Relaxed structures from a DFT study of these cases:
- cleavage on the (111) plane of CuAu (P4/mmm); L10 structure
- the (111) surface of CuAu (P4/mmm); L10 structure, cut between atomic planes 2.23 Å apart, with Cu and Au outermost on both sides

They can include metastable forms, forms that only their symmetry keeps from distorting, and reference structures, such as a clean host or a free molecule. Many lattices were held, and may come from another functional. Learned potentials proposed many of the starting structures, and made any amorphous part.

A slab (7 Au and 7 Cu atoms), relaxed in r2SCAN with the first 2 atoms held:
14
Lattice="2.8446 0 0 0 4.5793 0 0 0 25.9" pbc="T T F"
Cu 0 2.09 12.938
Au 1.422 4.38 12.938
Au 1.42 0.774 6.193
Cu 2.841 3.032 6.314
Cu 2.843 1.252 8.409
Au 1.42 3.541 8.524
Au 1.421 1.556 10.666
Cu 2.844 3.843 10.746
Cu 0.003 0.326 15.139
Au 1.424 2.616 15.202
Au 1.423 0.66 17.359
Cu 0.002 2.951 17.459
Cu 0.003 1.16 19.567
Au 1.425 3.416 19.679
